| Compound | Symmetry | Case | Method | Result |
|---|---|---|---|---|
| Mn4Se3Te | #25 | - | PBE | magnetic moment per atom 0.0 μB per atom |
| ReRu | #221 | - | optB86b-vdW | magnetic moment per atom 0.2 μB per atom |
| PbRuO3 | #74 | - | PBEsol | E_form -1.0 eV per atom |
| CsPbI3 | #140 | +2.4% strain applied along the [100] axis | HSE06@PBE | computed smallest direct gap 1.853 eV |
| KYSi2O6 | #121 | - | PBE+U | average electron effective mass 0.48 mₑ |
| HfCrSb2 | #164 | - | WC | magnetic moment per atom 0.0 μB per atom |
| Fe5MnO8 | #216 | - | SevenNet-l3i5 (machine-learned potential) | bulk modulus B0 103 GPa |
| MgCdSe2 | #156 | biaxially strained by -0.75% in the (11-20) plane | PBE | εzz (z normal to the (11-20) plane) 0.790 % |
| Cd2SiMoO7 | #8 | - | PBEsol | computed smallest direct gap 2.415 eV |
| HgCd5Se2Te4 | #156 | lattice fixed to that of HgZn5Se2Te4 | PBEsol | mean nearest-neighbour distance 2.578 angstrom; ⟨dNN⟩ (Cd site, 4-fold coordination) 2.613 angstrom |
| ZrV2W3 | Cmmm | - | LDA | volume 15 A^3/atom |
| Zr6NiZn | #200 | +1.6% strain applied along the [111] axis | PBEsol | unit-cell edge length a 5.378 angstrom; crystal density 7.171 g/cm3; mean nearest-neighbour distance 2.732 angstrom; minimum first-shell distance around Zn 2.994 angstrom; distance from zinc to the furthest atom in its first coordination sphere 3.036 angstrom; mean lateral strain ε_lat -0.683 % |
| GeH | #131 | - | LDA | electronic DOS in a window of about ±0.2 eV centered on the Fermi energy 0.299 states/eV per atom; mean Fermi speed 11.09 10⁵ m/s |
| In2S2Se | #164 | - | AM05 | computed E_gap 0.0 eV |
| W2MoN3 | Amm2 | - | PBE | unit-cell edge length a 2.888 angstrom; b 2.872 angstrom; cell parameter along the c axis 14.94 angstrom; crystal density 13.55 g/cm3; mean nearest-neighbour distance 2.186 angstrom; minimum first-shell distance around N 2.165 angstrom |
| TaNb2C3 | #187 | +2.4% equibiaxial strain in (0001), other strain components zero | PBEsol | mean nearest-neighbour distance 2.179 angstrom; minimum first-shell distance around Nb 2.179 angstrom; distance from niobium to the furthest atom in its first coordination sphere 2.203 angstrom |